Ni2GeSi (#26) by SevenNet-l3i5 (machine-learned potential) → Voigt–Reuss–Hill shear modulus 49.49 GPa, isotropic Young's modulus in the Voigt–Reuss–Hill (VRH) scheme 134.9 GPa
Al2SbAs (#115) by r2SCAN meta-GGA → Voigt–Reuss–Hill shear modulus 37.82 GPa, isotropic Young's modulus in the Voigt–Reuss–Hill (VRH) scheme 94.93 GPa, alloy formation enthalpy from the F-43m parent compounds AlSb and AlAs 39.81 meV per atom
MgCdZn2Te4 (Cm) by SevenNet-l3i5 (machine-learned potential) → Voigt–Reuss–Hill shear modulus 15.50 GPa, isotropic Young's modulus in the Voigt–Reuss–Hill (VRH) scheme 41.05 GPa
In4Ga4S3Se5 (#6) by PET-OMAD-S+D3(BJ) (machine-learned potential) → Voigt–Reuss–Hill shear modulus 17.95 GPa, isotropic Young's modulus in the Voigt–Reuss–Hill (VRH) scheme 46.27 GPa, Hill-averaged Poisson ratio 0.289
Sn3PbS4 (#221) by r2SCAN meta-GGA → Voigt–Reuss–Hill shear modulus 32.09 GPa, isotropic Young's modulus in the Voigt–Reuss–Hill (VRH) scheme 81.50 GPa, Hill-averaged Poisson ratio 0.270, polycrystalline longitudinal sound velocity 4.218 km/s, aggregate shear-wave velocity VS 2.368 km/s, Debye temperature derived from elastic moduli 268.0 K
NaSc3HgSb3As (#160) by PET-OMat-S (machine-learned potential) → Voigt–Reuss–Hill shear modulus 10.73 GPa, isotropic Young's modulus in the Voigt–Reuss–Hill (VRH) scheme 29.38 GPa, highest zone-center phonon frequency of the computed cell 261.4 cm-1, alloy formation enthalpy from the P-43m parent compounds NaSc3HgSb4 and NaSc3HgAs4 -3.448 meV per atom
Cu3Ni (#221) by MEAM (force field) → Voigt–Reuss–Hill shear modulus 61.01 GPa, isotropic Young's modulus in the Voigt–Reuss–Hill (VRH) scheme 161.7 GPa, mixing enthalpy (reference states: Ni and Cu, both in space group Fm-3m) 30.37 meV per atom, Hill-averaged Poisson ratio 0.325, polycrystalline longitudinal sound velocity 5.128 km/s, aggregate shear-wave velocity VS 2.612 km/s
GaAlSb2 (Cm) by PET-MAD-S 1.6 (machine-learned potential) → Voigt–Reuss–Hill shear modulus 26.82 GPa, isotropic Young's modulus in the Voigt–Reuss–Hill (VRH) scheme 68.24 GPa